First-principles data

- amorphous InGaZnO4 of low density (4.75 g/cm³), Zn atom (bonded to 5 O; 3.71 Å from the defect) at an O vacancy (charge 0; the missing O was bonded to 1 In and 2 Ga; nearest metals In at 1.6 Å, Ga at 1.6 Å, Ga at 2.5 Å, Ga at 3.3 Å and Ga at 3.6 Å): LAK on r2SCAN geometries (remark: such values missed their lab check; a learned potential made the glass; includes a lasting rearrangement of the glass) electric quadrupole interaction constant C_Q(⁶⁷Zn) 25.5 MHz